Simulation summary

TiO in P-62m, +4.5% biaxial strain in the (0001) plane, other dimensions held / GFN1-xTB (tight binding) / lowest zone-centre optic mode frequency (negative when imaginary): 40.39 cm-1
tetragonal NiCuN in P4/nmm, No. 129, at 12 GPa / HISS (remark: doubtful: it relaxed to a cell whose proportions differ from the given one's by over 8%) / theoretical VBM–CBM gap: 0.00 eV
monoclinic BaCuBiTe3 in P2_1/m, No. 11 / DFT (PBEsol) / θ_D^el: 171.6 K
Ca2SrTi2O7 in I4/mmm / AM05 / hole effective mass m_h* harmonically averaged over directions: 1.256 m_0
GeSiC2 in R3m, -1% uniaxial strain along [0001] / GFN1-xTB (tight binding) / elastic strain energy: 1.474 meV/atom / uniaxial stress (+ tensile, − compressive): -3.902 GPa
rhombohedral CaBiSbTiO6 in R3, No. 146 / DFT (PBEsol) (remark: doubtful: two programs disagree under PBEsol) / hole effective mass m_h* harmonically averaged over directions: 3.295 m_0
tetragonal Y3Co2Ga in P4/mmm, No. 123, -2.25% biaxial strain in the (001) plane, other dimensions held / SevenNet-l3i5 (machine-learned potential) / lowest zone-centre optic mode frequency (negative when imaginary): 33.50 cm-1
tetragonal AuInSn2 in P4mm, No. 99 / MACE-MPA-0 (machine-learned potential) / G_Hill: 6.75 GPa / E_VRH: 19.41 GPa / elastic stiffness constant C11: 64.47 GPa / elastic stiffness constant C12: 43.73 GPa / elastic stiffness constant C13: 49.26 GPa / elastic stiffness constant C33: 59.92 GPa
cubic HfIrCuAl in F-43m, No. 216 / DFT (PBEsol) / ΔH_f: -0.64 eV atom⁻¹
monoclinic NiAg3In2 in P2/m, No. 10 / SevenNet-l3i5 (machine-learned potential) / cell volume per atom: 18.2 Å3/atom
monoclinic MgGa2Se2Te2 in C2, No. 5 / r2SCAN+D3(BJ) / cell volume per atom: 28.4 Å3/atom
MoRu3Si2 in P4/mmm / hybrid DFT (HSE06) (remark: doubtful: it includes the strain energy of another functional's geometry) / ΔH_f: -0.60 eV atom⁻¹
orthorhombic KNaO in Cmce, No. 64 / DFT (LDA) / electron effective mass: 0.36 m_0
trigonal Mg6Ir2Au in P-3m1, No. 164 / PET-OMAD-S (machine-learned potential) / G_Hill: 27.56 GPa / E_VRH: 74.27 GPa / elastic stiffness constant C11: 161.1 GPa / elastic stiffness constant C12: 70.51 GPa / elastic stiffness constant C13: 34.74 GPa / elastic stiffness constant C33: 137.2 GPa
cubic Mn2FeGe in F-43m, No. 216 / hybrid DFT (HSE06) (remark: doubtful; without LO-TO splitting) / highest-frequency Γ mode without LO–TO splitting: 213 cm-1
cubic VMo in Pm-3m, No. 221 / PET-OMAD-S (machine-learned potential) / G_Hill: 50.91 GPa / E_VRH: 141.6 GPa / elastic stiffness constant C11: 340.1 GPa / elastic stiffness constant C12: 152.5 GPa / elastic stiffness constant C44: 32.96 GPa / Poisson's ratio (Voigt–Reuss–Hill average): 0.390
monoclinic Sr4Ca2P3At3 in C2/m, No. 12 / DFT (r2SCAN) / cell volume per atom: 34.4 Å3/atom
tetragonal Rb2Li2SSe in P4mm, No. 99 / HSE06+BSE / n_BSE(589 nm): 2.225
SiS2 in Pna21 / HISS / lowest zone-centre optic mode frequency (negative when imaginary): 95.44 cm-1
monoclinic AlAgCu2 in P2/m, No. 10, on the lattice of NiAgCu2 / DFT (r2SCAN) / electron-phonon coupling constant λ: 0.266 / electronic mean free path ℓ at room temperature: 18.94 nm
Ca2Y2AgAuTe6 in Amm2 / DFT (r2SCAN) / theoretical VBM–CBM gap: 0.99 eV
orthorhombic MgZnAl in Imma, No. 74 / AM05 / cell volume per atom: 17.3 Å3/atom
cubic Hf3TaC in Pm-3m, No. 221 / DFT (r2SCAN) (remark: without LO-TO splitting) / highest-frequency Γ mode without LO–TO splitting: 541 cm-1
orthorhombic ordered Hf0.75Ti0.25C in Pmmm, No. 47 / DFT (PBEsol) (remark: without LO-TO splitting) / highest-frequency Γ mode without LO–TO splitting: 705 cm-1